Formula  Space group  System  Method  Remark  Result
AlAsCdS  R3m  -  GGA-PBEsol  -  bulk modulus 67 GPa
KZn2AlS4  I-42m  -  GGA-PBEsol  -  formation energy -0.92 eV per atom
As2BiGa4P  I-4  -  HSE06  -  hole mass (harmonic mean over directions) 0.094 m_e; energy of mixing from Ga2AsBi and Ga2AsP in the I-42d structure 35.26 meV/atom
CrHfPt4  Pmmm  constrained to the HfMoPt4 lattice  HSE06  -  net magnetic moment 0.60 μB per atom
BaCdSe4Ti  P4/nbm  constrained to the BaZnTiSe4 lattice  DD-r2SCANH  -  calculated band gap 2.83 eV
As2In5P2Sb  Cm  +0.8% [100] uniaxial strain  r²SCAN  -  volume 28.7 Å³ per atom
Sc3As2S  P-3m1  +3.6% biaxial strain in the (0001) plane  rSCAN  -  density of states within about 0.2 eV of the Fermi level 0.330 states/eV per atom
C49 TiSi2  Cmcm  -1% biaxial strain in the (100) plane  GGA-PBEsol  -  density of states within about 0.2 eV of the Fermi level 0.262 states/eV per atom; energy relative to the unstrained cell 2.316 meV/atom; mean in-plane stress, positive in tension -2.764 GPa
BiScZr  P4/nmm  -  r²SCAN  without LO-TO splitting  highest zone-center phonon frequency 234 cm⁻¹
CaN3Ti2  Immm  -  r²SCAN  -  lattice constant a 3.327 Å; lattice constant b 4.155 Å; lattice constant c 10.29 Å; density 4.153 g/cm³; mean distance to the nearest neighbour 2.080 Å
H4IK5  Immm  -  GGA-PBEsol  -  lowest optical phonon at the zone centre (negative if imaginary) -58.31 cm⁻¹; mean electronic relative permittivity 2.890; long-wavelength refractive index (mean over directions) 1.700
InMgZn  F-43m  -  GGA-PBEsol  -  lowest optical phonon at the zone centre (negative if imaginary) 145.4 cm⁻¹; electron-phonon coupling constant λ 0.297; electrons' mean free path at 300 K 20.02 nm